Computed values

compound  system  functional  remark  ground-state partial charge on Ge from Bader analysis [e]  net Bader charge of the core-ionized germanium atom, core-hole charge included [e]
clean Ge(100)-p(2×2) with buckled dimers  surface Ge atom (bonded to 2 Ge, and to N of the adsorbate; 0.2 Å above the adsorbate-free surface's top heavy atom) beside reacted NH (inserted into a surface Ge-Ge bond), at a coverage of 0.78/nm²  r2SCAN on r2SCAN+rVV10 geometries  other products may be lower  0.56  0.48
Si0.5Ge0.5(100)(2×1) surface with one hydrogen atom bonded to each end of every dimer  surface Ge atom (bonded to H and 2 Ge, and to Ga of the adsorbate; 0.1 Å above the adsorbate-free surface's top heavy atom) beside reacted GaCl3 (inserted into a surface Ge-Si bond), at a coverage of 0.82/nm²  r2SCAN on r2SCAN+rVV10 geometries  one random arrangement of the alloy; other products may be lower  0.21  -0.05